crystal & symmetry & case & theory & remark & result \\
\hline
antipolar Pbca phase of ZrO2 with Lu substituted on 6.25% of the cation sites and 1.56% of the O sites vacant for charge compensation & - & film constrained in plane to the (001) net of the polar phase, biaxially strained by +2%, own lowest-energy orientation, alloy modeled by one Zr30Lu2O63 SQS & r2SCAN+rVV10 & - & cell volume normalized per cation site 34.55 Å^3; mean biaxial stress (tension positive) 6.5 GPa \\
reaction Co(acac)2(g) + 16/3 O3(g) → Co(s) + 10 CO2(g) + 7 H2(g) & - & acac: acetylacetonate & rev-vdW-DF2 & this method missed its lab check, putting depositions too far uphill & electronic energy of reaction -37.35 eV; reaction free energy ΔG(T = 200 °C, p_i = 1 bar for each gas) -44.92 eV; reaction free energy ΔG(T = 300 °C, p_i = 1 bar for each gas) -46.26 eV; reaction free energy ΔG(T = 400 °C, p_i = 1 bar for each gas) -47.61 eV \\
h-boron nitride & P6_3/mmc, No. 194 & carbon replacing nitrogen neighboring magnesium replacing boron, at the measured lattice, charge +1, spin 1/2, about Cs symmetry, nucleus: N with 2 B at 1.44 Å and 1 Mg at 2.01 Å, with the most spin, mean of 2 alike & PBEsol on HSE06 geometries & - & ¹⁴N isotropic hyperfine coupling constant 33.2 MHz; nitrogen-14 anisotropic hyperfine parameter (A∥ − a)/2 19.5 MHz; C_Q(¹⁴N) 2.20 MHz; spin density integrated over the atom's Voronoi cell 0.385 electrons \\
MoO2(acac)2 on Mo(110) with 4.6 O/nm² preadsorbed & - & 1.75 nm² cell, acac: acetylacetonate & RPBE//rev-vdW-DF2 & the same calculation in rev-vdW-DF2 missed its lab check on clean surfaces & adsorption energy E_ads (negative = bound) -2.01 eV \\
Si0.5Ge0.5(100), with OH on each dimer's Si and H on its Ge, on alternate sides of the row & - & reaction O-H* + WF6 → O-WF5* + HF (first ligand exchange), in-plane supercell area 1.22 nm² & HSE06-D3(BJ)//r2SCAN+rVV10 & not checked against measurements; one random arrangement of the alloy & reactant adsorption energy (negative if bound) -0.56 eV; E(separated products) − E(separated reactants) -0.80 eV; reaction energy ΔE, separated reactants → adsorbed products (before desorption) -1.23 eV; E_des (product) 0.43 eV \\
baddeleyite (zirconia) & - & titanium replacing zirconium neighboring interstitial fluorine, charge -2, spin 1/2, about C1 symmetry, nucleus: Ti with 7 O at 1.97 to 2.44 Å, part of the defect and with the most spin & DD-PBE0 on HSE06 geometries & transition-metal guests' couplings missed their lab check; much of the isotropic part may be the PAW potential's error; the orbital term is left out, and may be large & ⁴⁷Ti isotropic hyperfine coupling constant 40.3 MHz \\
V_P-F complex near the interface of coherently strained In0.5Ga0.5As on InP(001) & - & InP side of interface 1, d = 2.3 Å & r2SCAN & one site in one model; includes a wider rearrangement of the stack; not checked against measurements & passivation energy ΔE_pass w.r.t. molecular F2 at E_F − E_VBM = E_g/2 in In0.5Ga0.5As (< 0 if exothermic) -4.13 eV; passivation reaction energy (negative if exothermic) from HF, releasing 1/2 H2, Fermi level at mid-gap of In0.5Ga0.5As -1.31 eV \\
dangling bond of Si3≡Si• type near the Si(001)/HfSiO4 interface & - & 0.5 Å into the Si from interface 2, the lower (001) face of Si against HfSiO4, total charge 0, reaction: Si-H + HF → Si-F + H2 & HISS & one path at one site in one model; not checked against measurements & E_a (forward) 1.64 eV; backward barrier 2.09 eV; total-energy change from initial to final state -0.44 eV \\